Computed values

reactant complex of the gas-phase abstraction Pt(CH3)2(cod) + NH2 → Pt(CH2)(CH3)(cod) + NH3, doublet; cod: 1,5-cyclooctadiene by PW6B95-D3(BJ)//ωB97X-D3(BJ) (remark: not checked against measurements) → ΔH_298 with respect to the isolated reactants -33.8 kJ mol⁻¹
reactant complex (RC) of the protolysis CuCl(g) + HBr(g) → CuBr(g) + HCl(g), singlet by PW6B95-D3(BJ)//ωB97X-D3(BJ) (remark: not checked against measurements) → ΔH_298 with respect to the isolated reactants -81.9 kJ mol⁻¹
the product complex of the gas-phase protolysis Ru(dmpd)2 + HI → Ru(dmpd)I + Hdmpd, singlet; Hdmpd: 2,4-dimethyl-1,3-pentadiene, dmpd: 2,4-dimethylpentadienyl by ωB97M-V//ωB97X-D3(BJ) (remark: not checked against measurements) → ΔH_298 with respect to the isolated reactants -96.9 kJ mol⁻¹
Mo(CH₂CHCHCH₂)₂···SiH₂Cl₂ precursor complex on the gas-phase oxidative-addition pathway to Mo(CH₂CHCHCH₂)₂(SiH₂Cl)Cl, triplet by r²SCAN-D4//ωB97X-D3(BJ) (remark: not checked against measurements) → ΔH_298 with respect to the isolated reactants -18.9 kJ mol⁻¹
pre-reaction adduct of the vapor-phase abstraction Sn(N(CH₃)₂)4 + OH → Sn(CH₃NCH₂)(N(CH₃)₂)3 + H₂O, doublet by PW6B95-D3(BJ)//ωB97X-D3(BJ) (remark: not checked against measurements) → ΔH_298 with respect to the isolated reactants -172.1 kJ mol⁻¹
product complex of the gas-phase protolysis Mo(CH2CHCH2)Cp(CO)2 + CH3CH(CH3)OH → Mo(CH3CH(CH3)O)Cp(CO)2 + CH3CHCH2, singlet by r²SCAN-D4//ωB97X-D3(BJ) (remark: not checked against measurements) → ΔH_298 with respect to the isolated reactants 0.7 kJ mol⁻¹
reactant complex (RC) of the protolysis Al(CH₃)₂Cl(g) + PH₃(g) → Al(CH₃)₂(PH₂)(g) + HCl(g), singlet by ωB97M-V//ωB97X-D3(BJ) (remark: not checked against measurements) → ΔH_298 with respect to the isolated reactants -44.8 kJ mol⁻¹
product complex of the gas-phase ligand exchange W((CH3)3CN)2(N(CH3)2)2 + AlH3 → WH((CH3)3CN)2(N(CH3)2) + AlH2(N(CH3)2), singlet by r²SCAN-D4//ωB97X-D3(BJ) (remark: not checked against measurements) → ΔH_298 with respect to the isolated reactants -193.2 kJ mol⁻¹
reactant complex (RC) of the protolysis W(OH)Cl₅(g) + H₂O(g) → W(OH)₂Cl₄(g) + HCl(g), singlet by ωB97M-V//ωB97X-D3(BJ) (remark: not checked against measurements) → ΔH_298 with respect to the isolated reactants -53.7 kJ mol⁻¹
reactant complex of the gas-phase abstraction Rh(Me-amd)(CO)2 + F → Rh(CH3NC(CH3)NCH2)(CO)2 + HF, doublet; Me-amd: N,N'-dimethylacetamidinate by PBE0-D3(BJ)//ωB97X-D3(BJ) (remark: not checked against measurements) → ΔH_298 with respect to the isolated reactants -227.1 kJ mol⁻¹
product complex (PC) for RuO(OH)₂F₂ + H₂O → RuO(OH)₃F + HF (protolysis, gas phase), singlet by PW6B95-D3(BJ)//ωB97X-D3(BJ) (remark: not checked against measurements) → ΔH_298 with respect to the isolated reactants -50.1 kJ mol⁻¹
reactant complex (RC) for the insertion reaction GaF₃ + SiHCl → Ga(SiHClF)F₂ in the gas phase, singlet by PW6B95-D3(BJ)//ωB97X-D3(BJ) (remark: not checked against measurements) → ΔH_298 with respect to the isolated reactants -146.4 kJ mol⁻¹
reactant complex (RC) of the protolysis Al(C₂H₅)₃(g) + PH₃(g) → Al(C₂H₅)₂(PH₂)(g) + C₂H₆(g), singlet by PW6B95-D3(BJ)//ωB97X-D3(BJ) (remark: not checked against measurements) → ΔH_298 with respect to the isolated reactants -47.3 kJ mol⁻¹
the product complex of the gas-phase abstraction Rh(MeCp)(chd) + O → Rh(cyclo[C(CH2)CHCHCHCH])(chd) + OH, triplet; chd: 1,3-cyclohexadiene by PW6B95-D3(BJ)//ωB97X-D3(BJ) (remark: not checked against measurements) → ΔH_298 with respect to the isolated reactants -193.3 kJ mol⁻¹
reactant complex (RC) of the protolysis Ta(OH)₃Cl₂(g) + H₂O(g) → Ta(OH)₄Cl(g) + HCl(g), singlet by r²SCAN-D4//ωB97X-D3(BJ) (remark: not checked against measurements) → ΔH_298 with respect to the isolated reactants -63.0 kJ mol⁻¹
the product complex of the gas-phase ligand exchange MoOCl3 + Al(N(CH3)2)3 → MoO(N(CH3)2)Cl2 + Al(N(CH3)2)2Cl, doublet by PBE0-D3(BJ)//ωB97X-D3(BJ) (remark: not checked against measurements) → ΔH_298 with respect to the isolated reactants -280.1 kJ mol⁻¹
product complex of the gas-phase protolysis Rh(C2H4)2(acac) + HBr → Rh(C2H4)2Br + Hacac, singlet; Hacac: acetylacetone (enol), acac: acetylacetonate by PBE0-D3(BJ)//ωB97X-D3(BJ) (remark: not checked against measurements) → ΔH_298 with respect to the isolated reactants -63.8 kJ mol⁻¹
association complex formed by WCl₅ and Ga(CH₃)₃ in the gas phase before they exchange ligands to yield W(CH₃)Cl₄ and Ga(CH₃)₂Cl, doublet by ωB97M-V//ωB97X-D3(BJ) (remark: not checked against measurements; strong spin-orbit coupling is left out) → ΔH_298 with respect to the isolated reactants -24.7 kJ mol⁻¹
gas-phase BHCl₂ + AlH₃ ligand-exchange product complex before dissociation into BH₂Cl and AlH₂Cl, singlet by PBE0-D3(BJ)//ωB97X-D3(BJ) (remark: not checked against measurements) → ΔH_298 with respect to the isolated reactants -217.5 kJ mol⁻¹
intermediate formed when Ta(CH₃O)₅ undergoes gas-phase ligand exchange with Al(CH₃)₃ to yield Ta(CH₃O)₄(CH₃) and Al(CH₃O)(CH₃)₂, singlet, with both the old and the new bonds by PBE0-D3(BJ)//ωB97X-D3(BJ) (remark: not checked against measurements) → ΔH_298 with respect to the isolated reactants -121.2 kJ mol⁻¹
the product complex of the gas-phase ligand exchange WO2Cl2 + AlH(CH3)2 → WH(O)2Cl + Al(CH3)2Cl, singlet by PBE0-D3(BJ)//ωB97X-D3(BJ) (remark: not checked against measurements) → ΔH_298 with respect to the isolated reactants -161.1 kJ mol⁻¹
reactant complex of the gas-phase ligand exchange CoCl2 + SiH3N(CH3)2 → Co(N(CH3)2)Cl + SiH3Cl, quartet by PBE0-D3(BJ)//ωB97X-D3(BJ) (remark: not checked against measurements) → ΔH_298 with respect to the isolated reactants -114.3 kJ mol⁻¹
the reactant complex of the gas-phase protolysis Ti(NH2)I3 + NH3 → Ti(NH2)2I2 + HI, singlet by r²SCAN-D4//ωB97X-D3(BJ) (remark: not checked against measurements) → ΔH_298 with respect to the isolated reactants -64.0 kJ mol⁻¹
reactant complex (RC) of the protolysis Sn(CH₃O)₃Cl(g) + CH₃OH(g) → Sn(CH₃O)₄(g) + HCl(g), singlet by PBE0-D3(BJ)//ωB97X-D3(BJ) (remark: not checked against measurements) → ΔH_298 with respect to the isolated reactants -43.0 kJ mol⁻¹
pre-reaction adduct of the vapor-phase abstraction Sc(N(CH₃)₂)3 + CH₃ → Sc(CH₃NCH₂)(N(CH₃)₂)2 + CH₄, doublet by ωB97M-V//ωB97X-D3(BJ) (remark: not checked against measurements) → ΔH_298 with respect to the isolated reactants -64.2 kJ mol⁻¹
an intermediate of the gas-phase oxidative addition RuCl4 + N2H4 → Ru(NH2)2Cl4, singlet, with both the old and the new bonds by r²SCAN-D4//ωB97X-D3(BJ) (remark: not checked against measurements; a ground state's spin is unsure; spin-contaminated) → ΔH_298 with respect to the isolated reactants -123.5 kJ mol⁻¹
gas-phase Hf(CH₃O)₄ + SiH₂Cl₂ ligand-exchange product complex before dissociation into Hf(CH₃O)₃Cl and SiH₂ClOCH₃, singlet by PW6B95-D3(BJ)//ωB97X-D3(BJ) (remark: not checked against measurements) → ΔH_298 with respect to the isolated reactants -127.4 kJ mol⁻¹
reactant complex (RC) of the protolysis SiCl(CH₃)(OH)₂(g) + H₂O(g) → SiCl(OH)₃(g) + CH₄(g), singlet by PW6B95-D3(BJ)//ωB97X-D3(BJ) (remark: not checked against measurements) → ΔH_298 with respect to the isolated reactants -25.2 kJ mol⁻¹
reactant complex of the gas-phase abstraction W((CH3)3CN)2(N(CH3)2)2 + CH3 → W((CH3)3CN)2(CH3NCH2)(N(CH3)2) + CH4, doublet by ωB97M-V//ωB97X-D3(BJ) (remark: not checked against measurements) → ΔH_298 with respect to the isolated reactants -9.7 kJ mol⁻¹
reactant complex (RC) for the insertion reaction SiH(CH₃)₃ + SiHCl → CH₃SiH(CH₃)SiHClCH₃ in the gas phase, singlet by r²SCAN-D4//ωB97X-D3(BJ) (remark: not checked against measurements) → ΔH_298 with respect to the isolated reactants -56.5 kJ mol⁻¹
intermediate formed when RhCl(CO)₂ undergoes gas-phase ligand exchange with Ga(CH₃)₃ to yield Rh(CH₃)(CO)₂ and Ga(CH₃)₂Cl, singlet, with both the old and the new bonds by ωB97M-V//ωB97X-D3(BJ) (remark: not checked against measurements) → ΔH_298 with respect to the isolated reactants -135.8 kJ mol⁻¹
pre-reaction adduct of the vapor-phase abstraction Sn(N(CH₃)₂)4 + CH₃ → Sn(CH₃NCH₂)(N(CH₃)₂)3 + CH₄, doublet by PBE0-D3(BJ)//ωB97X-D3(BJ) (remark: not checked against measurements) → ΔH_298 with respect to the isolated reactants -7.5 kJ mol⁻¹